formula & space group & case & theory & remark & computed VBM–CBM gap [eV] & measured \\
\hline
Mn3 N1 & P-6m2 & (11-20) facet, 6.4 Å film & DFT (PBEsol) & doubtful & 0.0 & - \\
Al1 Ca6 Ga1 & I4/mmm & - & hybrid DFT (HSE06) & - & 0.0 & - \\
RbAgGaF6 & C2 & (100) surface, 5.7 Å film & DFT-LDA & - & 0.0 & - \\
S1 Sc3 Se2 & Immm & (100) facet, 9.4 Å film & hybrid DFT (HSE06) & - & 0.0 & - \\
CoPS (cobalt phosphosulfide) & P2$_{1}$/c & (001) facet, 13.3 Å film & hybrid DFT (HSE06) & - & 1.0 & bulk CoPS (pyrite-type derivative, tetragonal): band gap = 0.4 eV (298 K) \\
YTaO$_{4}$ (yttrium tantalate) & I4$_{1}$/amd & - & TASK & - & 6.0 & YTaO4 (phase not stated): optical gap = 5.2 eV (luminescence excitation spectrum) \\
Al8 Ti1 & I4/mmm & - & GAM & - & 0.0 & - \\
Co1 Mg1 O3 & R-3 & (0001) facet, 4.5 Å film & DFT (PBEsol) & - & 0.0 & - \\
As2 Ga1 Y6 & P-62m & (10-10) facet, 20.3 Å film & optB88-vdW & - & 0.0 & - \\
TlAt (thallium astatide) & Fm-3m & (001) facet, 7.0 Å film & DFT-LDA & doubtful: the k-points may have missed a band edge, or a crossing of bands & 2.2 & - \\
CaLa2Ni4Ga2 & C2/m & - & DFT (PBEsol) & - & 0.0 & - \\
CaB2C2 & I4/mcm & (100) surface, 10.7 Å film & DFT-LDA & - & 1.2 & - \\
Au1 Br4 Tl1 & C2/m & atomically thin sheet, 4 layers & SG4 & - & 0.8 & - \\
Co2Ni2Cu & P-3m1 & (10-10) surface, 6.4 Å film & PBEsol+DMFT & - & 0.0 & - \\
Bi7 O4 S8 Sc1 & I4mm & - & HSE06+D3(BJ) & - & 1.1 & - \\
Bi1 Ga1 O3 & R-3 & (11-20) facet, 7.8 Å film & HISS & - & 4.6 & - \\